Calculated properties

According to r²SCAN, cleavage through a sheet of Se on Ir sites in the (111) plane of iridium (Fm-3m) (Se in the uncleaved crystal, Se areal density 3.91 nm⁻², i.e. 1 per 4 primitive 2D cells, uncharged cell, interlayer spacing 2.22 Å at the cut) has a Bader charge of Se of 0.25 e, a shortest Se-Ir distance of 2.433 Å and an expansion normal to the sheet of 0.11 Å.